Relaxed structures from a DFT study of these cases:
- a single Ru adatom on bare Si(100), with buckled dimers (p(2×2))
- a 2-atom Ru cluster on bare Si(100), with buckled dimers (p(2×2))
- a 3-atom Ru cluster on bare Si(100), with buckled dimers (p(2×2))

They can include metastable forms and reference structures, such as a clean host or a free molecule. Learned potentials proposed many of the starting structures, and made any amorphous part.

A slab (H16RuSi56), relaxed in r2SCAN+rVV10 with the first 32 atoms held:
73
Lattice="10.8715 0 0 0 10.8715 0 0 0 27.7" pbc="T T F"
H 0.814 0.798 2.007
H 6.227 0.815 2
H 1.92 1.904 2.007
H 7.338 1.927 2
H 3.515 3.532 2.007
H 8.969 3.509 2
H 4.622 4.638 2.007
H 10.08 4.621 2
H 6.25 6.233 2.007
H 0.791 6.251 2
H 7.356 7.34 2.007
H 1.903 7.362 2
H 3.533 8.945 2
H 8.951 8.968 2.007
H 4.644 10.056 2
H 10.057 10.074 2.007
Si 0 0 2.928
Si 5.436 0 2.928
Si 2.718 2.718 2.928
Si 8.154 2.718 2.928
Si 0 5.436 2.928
Si 5.436 5.436 2.928
Si 2.718 8.154 2.928
Si 8.154 8.154 2.928
Si 4.077 1.359 4.287
Si 9.513 1.359 4.287
Si 1.359 4.077 4.287
Si 6.795 4.077 4.287
Si 4.077 6.795 4.287
Si 9.513 6.795 4.287
Si 1.359 9.513 4.287
Si 6.795 9.513 4.287
Si 10.825 2.765 5.615
Si 2.753 10.837 5.618
Si 8.12 0.025 5.658
Si 5.488 2.677 5.655
Si 8.16 5.428 5.661
Si 2.693 5.47 5.658
Si 0.041 8.102 5.656
Si 5.418 8.171 5.659
Si 1.353 1.367 6.816
Si 4.092 4.069 6.889
Si 9.521 9.499 6.891
Si 6.786 6.798 6.973
Si 6.808 1.356 7.139
Si 9.503 4.087 7.074
Si 1.363 6.783 7.139
Si 4.074 9.516 7.074
Si 0.013 0.05 8.124
Si 2.67 2.707 8.124
Si 8.17 2.759 8.514
Si 10.831 5.421 8.513
Si 2.76 8.16 8.5
Si 5.431 10.831 8.5
Si 5.061 5.077 8.749
Si 8.515 8.531 8.753
Ru 6.784 6.805 9.228
Si 9.658 1.318 9.642
Si 4.027 1.486 9.614
Si 1.402 3.934 9.642
Si 1.234 9.564 9.614
Si 7.032 4.335 9.936
Si 9.256 6.559 9.938
Si 4.292 7.032 9.968
Si 6.56 9.304 9.972
Si 1.978 0.741 10.454
Si 3.309 4.991 10.582
Si 8.602 10.284 10.589
Si 4.985 3.379 10.67
Si 10.212 8.606 10.671
Si 0.415 2.306 11.1
Si 7.68 5.91 11.561
Si 5.887 7.706 11.55

A slab (H16RuSi56), relaxed in PBEsol with the first 32 atoms held:
73
Lattice="10.8715 0 0 0 10.8715 0 0 0 27.7" pbc="T T F"
H 0.814 0.798 2.007
H 6.227 0.815 2
H 1.92 1.904 2.007
H 7.338 1.927 2
H 3.515 3.532 2.007
H 8.969 3.509 2
H 4.622 4.638 2.007
H 10.08 4.621 2
H 6.25 6.233 2.007
H 0.791 6.251 2
H 7.356 7.34 2.007
H 1.903 7.362 2
H 3.533 8.945 2
H 8.951 8.968 2.007
H 4.644 10.056 2
H 10.057 10.074 2.007
Si 0 0 2.928
Si 5.436 0 2.928
Si 2.718 2.718 2.928
Si 8.154 2.718 2.928
Si 0 5.436 2.928
Si 5.436 5.436 2.928
Si 2.718 8.154 2.928
Si 8.154 8.154 2.928
Si 4.077 1.359 4.287
Si 9.513 1.359 4.287
Si 1.359 4.077 4.287
Si 6.795 4.077 4.287
Si 4.077 6.795 4.287
Si 9.513 6.795 4.287
Si 1.359 9.513 4.287
Si 6.795 9.513 4.287
Si 5.497 2.667 5.648
Si 10.824 2.766 5.614
Si 0.051 8.093 5.648
Si 2.754 10.836 5.619
Si 8.119 0.027 5.651
Si 8.158 5.432 5.66
Si 2.691 5.471 5.651
Si 5.417 8.173 5.658
Si 1.351 1.368 6.817
Si 4.107 4.077 6.866
Si 9.513 9.483 6.866
Si 6.785 6.804 6.976
Si 6.81 1.351 7.137
Si 9.501 4.089 7.069
Si 1.368 6.78 7.137
Si 4.073 9.516 7.073
Si 0.001 0.035 8.111
Si 2.684 2.718 8.111
Si 8.166 2.762 8.502
Si 10.828 5.425 8.502
Si 2.767 8.151 8.496
Si 5.439 10.823 8.496
Si 5.07 5.085 8.73
Si 8.505 8.521 8.73
Ru 6.777 6.811 9.243
Si 9.662 1.326 9.624
Si 4.044 1.495 9.595
Si 1.393 3.929 9.624
Si 1.224 9.546 9.595
Si 7.041 4.344 9.925
Si 9.246 6.549 9.925
Si 4.31 7.049 9.972
Si 6.542 9.281 9.972
Si 1.963 0.755 10.362
Si 3.31 4.997 10.54
Si 8.593 10.282 10.542
Si 4.989 3.387 10.668
Si 10.202 8.601 10.668
Si 0.414 2.305 11.094
Si 7.673 5.918 11.561
Si 5.889 7.702 11.586

A slab (H16RuSi56), relaxed in rev-vdW-DF2 with the first 32 atoms held:
73
Lattice="10.8715 0 0 0 10.8715 0 0 0 27.7" pbc="T T F"
H 0.814 0.798 2.007
H 6.227 0.815 2
H 1.92 1.904 2.007
H 7.338 1.927 2
H 3.515 3.532 2.007
H 8.969 3.509 2
H 4.622 4.638 2.007
H 10.08 4.621 2
H 6.25 6.233 2.007
H 0.791 6.251 2
H 7.356 7.34 2.007
H 1.903 7.362 2
H 3.533 8.945 2
H 8.951 8.968 2.007
H 4.644 10.056 2
H 10.057 10.074 2.007
Si 0 0 2.928
Si 5.436 0 2.928
Si 2.718 2.718 2.928
Si 8.154 2.718 2.928
Si 0 5.436 2.928
Si 5.436 5.436 2.928
Si 2.718 8.154 2.928
Si 8.154 8.154 2.928
Si 4.077 1.359 4.287
Si 9.513 1.359 4.287
Si 1.359 4.077 4.287
Si 6.795 4.077 4.287
Si 4.077 6.795 4.287
Si 9.513 6.795 4.287
Si 1.359 9.513 4.287
Si 6.795 9.513 4.287
Si 10.825 2.765 5.626
Si 2.754 10.836 5.627
Si 8.12 0.024 5.668
Si 5.49 2.676 5.664
Si 8.157 5.433 5.673
Si 2.695 5.47 5.668
Si 0.042 8.1 5.665
Si 5.42 8.17 5.671
Si 1.353 1.365 6.835
Si 4.099 4.074 6.911
Si 9.516 9.491 6.911
Si 6.786 6.803 7.005
Si 9.501 4.089 7.09
Si 4.074 9.516 7.091
Si 6.808 1.355 7.154
Si 1.364 6.782 7.154
Si 0.008 0.049 8.152
Si 2.67 2.711 8.152
Si 8.168 2.758 8.534
Si 10.833 5.422 8.534
Si 2.759 8.158 8.523
Si 5.432 10.831 8.523
Si 5.057 5.075 8.793
Si 8.514 8.533 8.794
Ru 6.779 6.81 9.277
Si 4.031 1.489 9.649
Si 1.229 9.559 9.649
Si 9.662 1.327 9.679
Si 1.392 3.929 9.679
Si 7.038 4.327 9.974
Si 9.263 6.552 9.974
Si 4.286 7.047 10.015
Si 6.544 9.305 10.015
Si 1.972 0.746 10.493
Si 3.295 4.993 10.64
Si 8.598 10.296 10.642
Si 4.985 3.369 10.755
Si 10.221 8.605 10.755
Si 0.396 2.323 11.183
Si 7.688 5.902 11.621
Si 5.869 7.721 11.632

A slab (H16Ru2Si56), relaxed in r2SCAN+rVV10 with the first 32 atoms held:
74
Lattice="10.8715 0 0 0 10.8715 0 0 0 27.7" pbc="T T F"
H 0.814 0.798 2.007
H 6.227 0.815 2
H 1.92 1.904 2.007
H 7.338 1.927 2
H 3.515 3.532 2.007
H 8.969 3.509 2
H 4.622 4.638 2.007
H 10.08 4.621 2
H 6.25 6.233 2.007
H 0.791 6.251 2
H 7.356 7.34 2.007
H 1.903 7.362 2
H 3.533 8.945 2
H 8.951 8.968 2.007
H 4.644 10.056 2
H 10.057 10.074 2.007
Si 0 0 2.928
Si 5.436 0 2.928
Si 2.718 2.718 2.928
Si 8.154 2.718 2.928
Si 0 5.436 2.928
Si 5.436 5.436 2.928
Si 2.718 8.154 2.928
Si 8.154 8.154 2.928
Si 4.077 1.359 4.287
Si 9.513 1.359 4.287
Si 1.359 4.077 4.287
Si 6.795 4.077 4.287
Si 4.077 6.795 4.287
Si 9.513 6.795 4.287
Si 1.359 9.513 4.287
Si 6.795 9.513 4.287
Si 0.018 2.681 5.566
Si 0.028 8.115 5.647
Si 2.77 10.831 5.618
Si 8.121 0.029 5.654
Si 5.471 2.701 5.665
Si 8.194 5.408 5.654
Si 2.69 5.481 5.668
Si 5.417 8.14 5.671
Si 1.421 1.385 6.849
Si 4.142 4.159 6.935
Si 9.57 9.562 6.897
Si 9.658 4.019 6.962
Si 6.865 6.851 7.013
Si 6.793 1.343 7.127
Si 1.319 6.793 7.13
Si 4.071 9.506 7.073
Si 2.673 2.826 8.144
Si 0.075 0.079 8.163
Ru 7.981 5.018 8.233
Si 5.38 0.008 8.491
Si 8.16 2.659 8.545
Si 10.764 5.424 8.478
Si 2.72 8.173 8.48
Si 5.505 5.085 8.651
Si 8.51 8.723 8.775
Ru 6.748 7.189 9.307
Si 3.964 1.506 9.601
Si 9.723 1.366 9.67
Si 1.324 3.997 9.705
Si 1.231 9.552 9.675
Si 4.305 7.038 9.832
Si 9.069 6.593 9.901
Si 6.531 9.498 10.037
Si 7.149 4.049 10.295
Si 1.932 0.761 10.495
Si 4.922 3.438 10.506
Si 3.316 5.032 10.454
Si 8.636 10.353 10.6
Si 10.173 8.59 10.662
Si 0.398 2.362 11.198
Si 7.433 6.093 11.522
Si 5.697 7.851 11.581

A slab (H16Ru2Si56), relaxed in r2SCAN+rVV10 with the first 32 atoms held:
74
Lattice="10.8715 0 0 0 10.8715 0 0 0 27.7" pbc="T T F"
H 0.814 0.798 2.007
H 6.227 0.815 2
H 1.92 1.904 2.007
H 7.338 1.927 2
H 3.515 3.532 2.007
H 8.969 3.509 2
H 4.622 4.638 2.007
H 10.08 4.621 2
H 6.25 6.233 2.007
H 0.791 6.251 2
H 7.356 7.34 2.007
H 1.903 7.362 2
H 3.533 8.945 2
H 8.951 8.968 2.007
H 4.644 10.056 2
H 10.057 10.074 2.007
Si 0 0 2.928
Si 5.436 0 2.928
Si 2.718 2.718 2.928
Si 8.154 2.718 2.928
Si 0 5.436 2.928
Si 5.436 5.436 2.928
Si 2.718 8.154 2.928
Si 8.154 8.154 2.928
Si 4.077 1.359 4.287
Si 9.513 1.359 4.287
Si 1.359 4.077 4.287
Si 6.795 4.077 4.287
Si 4.077 6.795 4.287
Si 9.513 6.795 4.287
Si 1.359 9.513 4.287
Si 6.795 9.513 4.287
Si 10.819 2.776 5.621
Si 8.118 5.434 5.639
Si 0.067 8.104 5.648
Si 5.393 8.211 5.646
Si 2.733 10.857 5.622
Si 8.124 0.018 5.666
Si 5.491 2.674 5.654
Si 2.7 5.464 5.653
Si 1.319 1.355 6.84
Si 4.092 4.06 6.887
Si 6.841 6.921 6.915
Si 9.501 9.455 6.89
Si 6.818 1.364 7.14
Si 9.495 4.117 7.084
Si 4.057 9.547 7.073
Si 1.387 6.785 7.151
Ru 9.145 7.039 7.42
Si 2.676 2.697 8.113
Si 10.865 0.013 8.163
Si 8.173 2.779 8.519
Si 0.007 5.41 8.54
Si 2.752 8.198 8.518
Si 5.432 10.845 8.496
Si 5.103 5.082 8.711
Si 8.56 8.647 8.942
Ru 6.822 6.793 9.229
Si 4.032 1.491 9.616
Si 9.677 1.36 9.665
Si 1.433 3.917 9.659
Si 1.212 9.567 9.686
Si 4.316 7.018 9.917
Si 7.043 4.345 9.95
Si 9.341 6.608 9.958
Si 6.531 9.323 9.997
Si 1.975 0.756 10.448
Si 4.995 3.392 10.641
Si 3.341 4.995 10.578
Si 8.605 10.335 10.618
Si 10.221 8.647 10.9
Si 0.427 2.328 11.145
Si 5.934 7.627 11.496
Si 7.779 5.879 11.579

A slab (H16Ru2Si56), relaxed in PBEsol with the first 32 atoms held:
74
Lattice="10.8715 0 0 0 10.8715 0 0 0 27.7" pbc="T T F"
H 0.814 0.798 2.007
H 6.227 0.815 2
H 1.92 1.904 2.007
H 7.338 1.927 2
H 3.515 3.532 2.007
H 8.969 3.509 2
H 4.622 4.638 2.007
H 10.08 4.621 2
H 6.25 6.233 2.007
H 0.791 6.251 2
H 7.356 7.34 2.007
H 1.903 7.362 2
H 3.533 8.945 2
H 8.951 8.968 2.007
H 4.644 10.056 2
H 10.057 10.074 2.007
Si 0 0 2.928
Si 5.436 0 2.928
Si 2.718 2.718 2.928
Si 8.154 2.718 2.928
Si 0 5.436 2.928
Si 5.436 5.436 2.928
Si 2.718 8.154 2.928
Si 8.154 8.154 2.928
Si 4.077 1.359 4.287
Si 9.513 1.359 4.287
Si 1.359 4.077 4.287
Si 6.795 4.077 4.287
Si 4.077 6.795 4.287
Si 9.513 6.795 4.287
Si 1.359 9.513 4.287
Si 6.795 9.513 4.287
Si 5.5 2.665 5.645
Si 10.809 2.789 5.623
Si 8.106 5.436 5.625
Si 2.696 5.468 5.646
Si 0.083 8.096 5.649
Si 5.38 8.222 5.639
Si 2.724 10.867 5.621
Si 8.121 0.024 5.658
Si 1.314 1.368 6.843
Si 4.106 4.066 6.859
Si 6.826 6.923 6.896
Si 9.507 9.455 6.857
Si 6.827 1.367 7.136
Si 9.494 4.146 7.082
Si 4.054 9.563 7.063
Si 1.397 6.788 7.153
Ru 9.165 6.995 7.331
Si 2.704 2.7 8.098
Si 10.869 10.869 8.154
Si 8.185 2.784 8.505
Si 0.023 5.416 8.541
Si 2.771 8.199 8.504
Si 5.45 10.838 8.48
Si 5.13 5.086 8.674
Si 8.589 8.622 8.887
Ru 6.851 6.79 9.207
Si 9.691 1.366 9.647
Si 4.059 1.491 9.597
Si 1.444 3.908 9.64
Si 1.217 9.546 9.673
Si 7.074 4.363 9.93
Si 9.354 6.587 9.931
Si 4.36 7.035 9.883
Si 6.54 9.289 9.955
Si 1.969 0.766 10.364
Si 3.362 5.008 10.538
Si 5.018 3.405 10.612
Si 8.609 10.325 10.569
Si 10.221 8.633 10.877
Si 0.44 2.324 11.138
Si 5.964 7.618 11.498
Si 7.794 5.891 11.577

A slab (H16Ru2Si56), relaxed in rev-vdW-DF2 with the first 32 atoms held:
74
Lattice="10.8715 0 0 0 10.8715 0 0 0 27.7" pbc="T T F"
H 0.814 0.798 2.007
H 6.227 0.815 2
H 1.92 1.904 2.007
H 7.338 1.927 2
H 3.515 3.532 2.007
H 8.969 3.509 2
H 4.622 4.638 2.007
H 10.08 4.621 2
H 6.25 6.233 2.007
H 0.791 6.251 2
H 7.356 7.34 2.007
H 1.903 7.362 2
H 3.533 8.945 2
H 8.951 8.968 2.007
H 4.644 10.056 2
H 10.057 10.074 2.007
Si 0 0 2.928
Si 5.436 0 2.928
Si 2.718 2.718 2.928
Si 8.154 2.718 2.928
Si 0 5.436 2.928
Si 5.436 5.436 2.928
Si 2.718 8.154 2.928
Si 8.154 8.154 2.928
Si 4.077 1.359 4.287
Si 9.513 1.359 4.287
Si 1.359 4.077 4.287
Si 6.795 4.077 4.287
Si 4.077 6.795 4.287
Si 9.513 6.795 4.287
Si 1.359 9.513 4.287
Si 6.795 9.513 4.287
Si 10.821 2.774 5.632
Si 2.733 10.858 5.632
Si 8.123 0.018 5.675
Si 5.491 2.675 5.664
Si 8.12 5.439 5.657
Si 2.699 5.466 5.662
Si 0.059 8.103 5.656
Si 5.395 8.209 5.66
Si 1.32 1.353 6.862
Si 4.093 4.065 6.909
Si 9.498 9.458 6.914
Si 6.841 6.924 6.953
Si 9.497 4.119 7.099
Si 4.056 9.547 7.09
Si 6.819 1.365 7.155
Si 1.382 6.786 7.168
Ru 9.156 7.053 7.482
Si 2.673 2.702 8.145
Si 10.861 0.018 8.198
Si 8.175 2.778 8.538
Si 2.743 8.204 8.541
Si 5.433 10.847 8.517
Si 0.01 5.409 8.565
Si 5.104 5.084 8.748
Si 8.566 8.672 9.01
Ru 6.822 6.802 9.283
Si 9.684 1.376 9.707
Si 4.034 1.493 9.652
Si 1.424 3.912 9.707
Si 1.204 9.567 9.732
Si 7.059 4.348 9.98
Si 9.346 6.609 10.015
Si 4.308 7.032 9.95
Si 6.51 9.333 10.049
Si 1.972 0.764 10.501
Si 3.335 4.997 10.639
Si 5.008 3.384 10.709
Si 8.592 10.368 10.702
Si 10.225 8.657 10.999
Si 0.409 2.348 11.24
Si 5.91 7.639 11.576
Si 7.791 5.859 11.658

A slab (H16Ru3Si56), relaxed in r2SCAN+rVV10 with the first 32 atoms held:
75
Lattice="10.8715 0 0 0 10.8715 0 0 0 27.7" pbc="T T F"
H 0.814 0.798 2.007
H 6.227 0.815 2
H 1.92 1.904 2.007
H 7.338 1.927 2
H 3.515 3.532 2.007
H 8.969 3.509 2
H 4.622 4.638 2.007
H 10.08 4.621 2
H 6.25 6.233 2.007
H 0.791 6.251 2
H 7.356 7.34 2.007
H 1.903 7.362 2
H 3.533 8.945 2
H 8.951 8.968 2.007
H 4.644 10.056 2
H 10.057 10.074 2.007
Si 0 0 2.928
Si 5.436 0 2.928
Si 2.718 2.718 2.928
Si 8.154 2.718 2.928
Si 0 5.436 2.928
Si 5.436 5.436 2.928
Si 2.718 8.154 2.928
Si 8.154 8.154 2.928
Si 4.077 1.359 4.287
Si 9.513 1.359 4.287
Si 1.359 4.077 4.287
Si 6.795 4.077 4.287
Si 4.077 6.795 4.287
Si 9.513 6.795 4.287
Si 1.359 9.513 4.287
Si 6.795 9.513 4.287
Si 0.121 8.106 5.547
Si 0.095 2.622 5.552
Si 2.68 5.469 5.647
Si 2.789 10.788 5.622
Si 8.09 0.044 5.66
Si 5.456 2.704 5.669
Si 5.488 8.085 5.699
Si 8.182 5.274 5.765
Si 1.38 1.252 6.881
Si 9.474 3.708 6.905
Si 4.052 4.087 6.923
Ru 9.388 7.101 6.903
Si 9.436 9.49 6.901
Si 6.739 1.35 7.133
Si 1.283 6.739 7.093
Si 6.96 6.842 7.142
Si 4.05 9.414 7.068
Si 2.618 2.718 8.136
Si 10.819 10.851 8.171
Si 10.705 5.276 8.353
Si 8.135 2.673 8.504
Si 2.614 8.133 8.491
Si 5.346 10.812 8.456
Ru 8.384 5.097 8.555
Si 4.93 5.117 8.827
Si 8.489 8.205 8.782
Ru 6.495 6.903 9.471
Si 3.929 1.432 9.604
Si 9.609 1.299 9.675
Si 1.27 3.912 9.655
Si 1.099 9.469 9.687
Si 6.452 9.326 9.942
Si 4.036 7.039 10.035
Si 6.848 4.523 10.301
Si 8.598 10.145 10.339
Si 1.86 0.683 10.463
Si 8.793 6.461 10.508
Si 4.841 3.369 10.61
Si 3.154 4.957 10.638
Si 10.096 8.478 10.84
Si 0.333 2.277 11.155
Si 5.468 8.011 11.619
Si 7.037 6.175 12.016

A slab (H16Ru3Si56), relaxed in PBEsol with the first 32 atoms held:
75
Lattice="10.8715 0 0 0 10.8715 0 0 0 27.7" pbc="T T F"
H 0.814 0.798 2.007
H 6.227 0.815 2
H 1.92 1.904 2.007
H 7.338 1.927 2
H 3.515 3.532 2.007
H 8.969 3.509 2
H 4.622 4.638 2.007
H 10.08 4.621 2
H 6.25 6.233 2.007
H 0.791 6.251 2
H 7.356 7.34 2.007
H 1.903 7.362 2
H 3.533 8.945 2
H 8.951 8.968 2.007
H 4.644 10.056 2
H 10.057 10.074 2.007
Si 0 0 2.928
Si 5.436 0 2.928
Si 2.718 2.718 2.928
Si 8.154 2.718 2.928
Si 0 5.436 2.928
Si 5.436 5.436 2.928
Si 2.718 8.154 2.928
Si 8.154 8.154 2.928
Si 4.077 1.359 4.287
Si 9.513 1.359 4.287
Si 1.359 4.077 4.287
Si 6.795 4.077 4.287
Si 4.077 6.795 4.287
Si 9.513 6.795 4.287
Si 1.359 9.513 4.287
Si 6.795 9.513 4.287
Si 0.139 8.092 5.541
Si 0.11 2.609 5.553
Si 2.676 5.471 5.639
Si 2.799 10.778 5.621
Si 8.093 0.043 5.657
Si 5.465 2.693 5.663
Si 5.498 8.073 5.695
Si 8.203 5.251 5.757
Si 1.389 1.237 6.888
Si 9.457 3.659 6.905
Si 4.058 4.086 6.895
Ru 9.396 7.075 6.883
Si 9.434 9.47 6.881
Si 6.74 1.339 7.132
Si 1.278 6.723 7.094
Si 6.959 6.817 7.139
Si 4.052 9.391 7.061
Si 2.627 2.726 8.125
Si 10.809 10.833 8.163
Si 10.686 5.27 8.343
Si 5.349 10.791 8.44
Si 8.102 2.668 8.525
Ru 8.368 5.088 8.525
Si 2.613 8.12 8.483
Si 4.942 5.125 8.787
Si 8.498 8.18 8.767
Ru 6.497 6.892 9.467
Si 3.932 1.415 9.576
Si 1.249 3.899 9.637
Si 9.62 1.31 9.66
Si 1.088 9.446 9.679
Si 6.451 9.304 9.931
Si 4.054 7.043 10.026
Si 6.847 4.499 10.273
Si 8.605 10.142 10.289
Si 1.832 0.689 10.382
Si 8.806 6.429 10.488
Si 4.827 3.363 10.566
Si 3.148 4.954 10.587
Si 10.086 8.464 10.834
Si 0.333 2.277 11.165
Si 5.482 7.997 11.637
Si 7.039 6.146 11.997

A slab (H16Ru3Si56), relaxed in rev-vdW-DF2 with the first 32 atoms held:
75
Lattice="10.8715 0 0 0 10.8715 0 0 0 27.7" pbc="T T F"
H 0.814 0.798 2.007
H 6.227 0.815 2
H 1.92 1.904 2.007
H 7.338 1.927 2
H 3.515 3.532 2.007
H 8.969 3.509 2
H 4.622 4.638 2.007
H 10.08 4.621 2
H 6.25 6.233 2.007
H 0.791 6.251 2
H 7.356 7.34 2.007
H 1.903 7.362 2
H 3.533 8.945 2
H 8.951 8.968 2.007
H 4.644 10.056 2
H 10.057 10.074 2.007
Si 0 0 2.928
Si 5.436 0 2.928
Si 2.718 2.718 2.928
Si 8.154 2.718 2.928
Si 0 5.436 2.928
Si 5.436 5.436 2.928
Si 2.718 8.154 2.928
Si 8.154 8.154 2.928
Si 4.077 1.359 4.287
Si 9.513 1.359 4.287
Si 1.359 4.077 4.287
Si 6.795 4.077 4.287
Si 4.077 6.795 4.287
Si 9.513 6.795 4.287
Si 1.359 9.513 4.287
Si 6.795 9.513 4.287
Si 0.098 2.619 5.565
Si 0.121 8.108 5.562
Si 2.789 10.787 5.634
Si 8.09 0.044 5.67
Si 5.456 2.704 5.68
Si 2.682 5.47 5.657
Si 5.49 8.082 5.712
Si 8.18 5.282 5.762
Si 1.383 1.252 6.907
Si 9.47 3.715 6.918
Si 4.058 4.093 6.945
Ru 9.383 7.099 6.944
Si 9.443 9.495 6.918
Si 1.288 6.74 7.112
Si 4.05 9.411 7.087
Si 6.738 1.348 7.15
Si 6.944 6.834 7.178
Si 2.616 2.728 8.169
Si 10.816 10.857 8.208
Si 10.706 5.282 8.383
Si 8.132 2.667 8.53
Si 2.614 8.133 8.519
Si 5.349 10.809 8.48
Ru 8.375 5.092 8.61
Si 8.505 8.207 8.841
Si 4.942 5.119 8.862
Ru 6.494 6.908 9.528
Si 3.927 1.427 9.638
Si 9.613 1.312 9.723
Si 1.256 3.911 9.702
Si 1.096 9.467 9.729
Si 6.444 9.335 9.996
Si 4.035 7.051 10.081
Si 6.853 4.51 10.374
Si 8.602 10.154 10.401
Si 1.853 0.688 10.514
Si 8.809 6.454 10.579
Si 4.828 3.364 10.67
Si 3.138 4.964 10.697
Si 10.118 8.484 10.955
Si 0.315 2.298 11.25
Si 5.446 8.037 11.704
Si 7.031 6.178 12.101
